DFT results

[transition-state theory on r²SCAN+rVV10 (no better than guessing on published processes)] adsorbate-free Ru(0001) against model SiOCH (methylated a-SiO2, 2.8 Si-bound CH3 and 1.4 OH per square nanometre), initial uptake of tricarbonyl(1,3-cyclohexadiene)ruthenium after the inhibitor butylphosphonic acid (100 Pa; a full layer wherever it stays), precursor at 10 Pa (remark: this method missed its lab check on sticking probabilities; first steps on ideal surfaces, not a film's selectivity; one patch of a glass that a learned potential made; the slab may have a lower form; this approach missed its lab check on selectivity; uptake on Ru(0001) is rough; uptake on SiOCH may be too high): log10 of the uptake rate on Ru(0001) over that on SiOCH (150 °C) = -47.7, log10 of the uptake rate on Ru(0001) over that on SiOCH (250 °C) = -38.9